methyl-functionalized amorphous SiO2 (model of SiOCH) with 2.8 Si-CH3/nm² and 1.4 OH/nm², reaction EtSH → SEt* + H* (by S-H scission, opening one of the surface's Si-O bonds; EtSH = ethanethiol), surface cell area 1.45 nm², p = 10 Pa by transition-state theory on ωB97M-V//r2SCAN+rVV10 (remark: r2SCAN+rVV10 missed its lab check on sticking probabilities; one patch of a glass that a learned potential made; the slab may have a lower form) => Arrhenius activation energy at 250 °C, relative to the adsorbed state 1.58 eV, log k (base 10, k in s⁻¹) for the surface reaction from the adsorbed state at 250 °C -4.2, log10(k_−1/s⁻¹) for the reverse step at 250 °C 0.7, log10 of the forward turnover frequency in s⁻¹ at 250 °C, neglecting the reverse reaction -10.8